First-principles data

Compound; Case; Functional; E_vac − E_VBM [eV]
ZnBeTe2; (010) surface slab, about 8 Å thick ({11-20} on the underlying hexagonal axes); HSE06 hybrid DFT; 5.9